First-principles data

- 2H-aluminum nitride, Hf atom occupying an Al lattice site next to a Hf atom occupying an Al lattice site, charge 0, spin 1, about Cs symmetry, nucleus: Al with 4 N at 1.84 to 1.90 Å, 3.19 Å from the atom with the most spin, mean of 2 alike: DD-PBE0 on HSE06 geometries (remark: the ground state is unsure; the isotropic part lacks core polarization) isotropic ²⁷Al HFCC 22.2 MHz, ²⁷Al dipolar hyperfine coupling b (A∥ = a_iso + 2b) 1.31 MHz
- alpha-Al2O3 (R-3c), Cl on O's site next to Cl on O's site, charge +1, spin 1/2, about C1 symmetry, nucleus: Al with 3 O at 1.78 to 1.80 Å, part of the defect and with the most spin: DD-PBE0 on HSE06 geometries (remark: this charge is never the stable one; the isotropic part lacks core polarization) isotropic ²⁷Al HFCC 1109 MHz, ²⁷Al dipolar hyperfine coupling b (A∥ = a_iso + 2b) 41.0 MHz